First-principles data

Crystal; Case; Theory; Remark; Result
vacuum-separated HfO2 (111) slab containing 2 cation planes and constructed from the non-centrosymmetric orthorhombic structure (space group Pca2_1); polarization along c, 1 F⁻ adsorbed on the positive surface and 1 O replaced by F on the negative surface per 45 Å² cell; r2SCAN on r2SCAN+rVV10 geometries; not checked against measurements; "specific surface energy (mean of both faces, relative to the crystal and free HF and H2O at 0 K) 0.85 J/m²; energy measured from bulk monoclinic (P21/c) and reservoirs of free HF and H2O at 0 K 660.9 meV per cation; energy of the parent bulk crystal relative to the bulk monoclinic (P21/c) phase 61.7 meV per cation; energy change relative to the clean slab per surface charge pair added, with HF uptake and H2O release (negative if favourable) -2.847 eV; vacuum level step across the film (positive-polarization side minus negative-polarization side) 0.63 eV"
vacuum-separated ZrO2 (101) slab containing 8 cation planes and constructed from the non-centrosymmetric orthorhombic structure (space group Pca2_1); polar axis c, in-plane lattice relaxed, with areas as cut, with 1 × (OH⁻ added on the positive face and H⁺ added on the negative face) per 37 Å² cell; PBEsol on r2SCAN+rVV10 geometries; not checked against measurements; "specific surface energy (mean of both faces, relative to the crystal and free H2O at 0 K) 1.05 J/m²; energy above the monoclinic bulk (space group P21/c), with H2O referenced to the free molecule at 0 K 356.4 meV per cation; energy of the parent bulk crystal relative to the bulk monoclinic (P21/c) phase 52.3 meV per cation"
vacuum-separated Hf0.5Zr0.5O2 (001) slab containing 2 cation planes and constructed from the non-centrosymmetric orthorhombic structure (space group Pca2_1); polar c axis, layer-by-layer Hf/Zr ordering, coverage of 2 H2O on each face with 1 H⁺ relocated from the positive to the negative face, both per 26 Å²; PBEsol on r2SCAN+rVV10 geometries; not checked against measurements; "specific surface energy (mean of both faces, relative to the crystal and free H2O at 0 K) -0.26 J/m²; energy above the monoclinic bulk (space group P21/c), with H2O referenced to the free molecule at 0 K -160.4 meV per cation; energy of the parent bulk crystal relative to the bulk monoclinic (P21/c) phase 55.8 meV per cation"
freestanding anatase (I41/amd) TiO2 (112) slab with 4 cation layers; bare surfaces; r2SCAN+rVV10; not checked against measurements; "specific surface energy (mean of both faces) 1.17 J/m²; absolute difference in E_vac between the top and bottom surfaces 0.00 eV"